We ran DFT (r2SCAN) on LaMnIn5 (space group P4/mmm, tetragonal) and found that its magnetization M is 0.50 μB per atom. We ran hybrid DFT (HSE06) on the VWAsP (010) surface (space group Pmn21, orthorhombic) (film thickness 11.4 Å) and found that its WF is 4.82 eV. When oxygen on the nitrogen site (O_N) in Ba3CrN3 (space group P63/m, hexagonal) (substituted fraction x = 1/12) is calculated with hybrid DFT (HSE06), the energy of substitution is -2.91 eV. We ran r²SCAN0 on a neutral interstitial hydrogen atom (H_i) in CaCoS2O8 (space group C2/m, monoclinic) (periodic cell with 36 atoms) (remark: doubtful) and found that its calculated largest energy gap near the Fermi level is 3.155 eV. We ran r²SCAN+D3(BJ) on a neutral molybdenum vacancy (V_Mo) (next to 5 S and 1 Se) in ordered MoReS3.5Se0.5 (space group Pm, monoclinic) (periodic cell with 24 atoms) and found that its mean radial shift ⟨Δr⟩ of the defect's first neighbours (negative if inward) is -0.041 angstrom and its maximum displacement of a host atom from its unrelaxed position is 0.460 angstrom. We ran vdW-DF2 on the (110) surface of Nb5W4Mo (space group P4/mmm) (9.1 Å film) and found that its WF is 4.79 eV. We ran TASK on the CaPdZn2Ge (100) surface (space group Imm2, orthorhombic) (film thickness 4.1 Å) (remark: doubtful) and found that its mean density of states in a window of roughly ±0.2 eV centred on E_F is 0.497 states/eV per atom. When LaTl2BiSe4 (space group P2/m) is calculated with DFT (PBEsol), the electron band mass is 0.18 m0. We ran hybrid DFT (HSE06) on a (11-20) surface slab of AuBi2As (slab thickness of about 10 Å, indexed in the ordered cell, Au atoms nearest the surface replaced with Cu) and found that its calculated band gap is 0.00 eV. We ran WC on CuAg3Cd2Si2Te8 (space group C2) (remark: doubtful: it includes the strain energy of another functional's geometry) and found that its energy of mixing ΔE_mix (reference states: Cu2CdSiTe4 and Ag2CdSiTe4, both in space group I-42m) is 2.226 meV atom⁻¹. When purple plague (AuAl2) (space group Fm-3m) is calculated with rSCAN, the mean density of states in a window of roughly ±0.4 eV centred on E_F is 0.288 states/eV per atom. We ran DFT (r2SCAN) on the AgCuSb (100) surface (space group P4/nmm, tetragonal) (film thickness 12.5 Å) and found that its WF is 4.71 eV.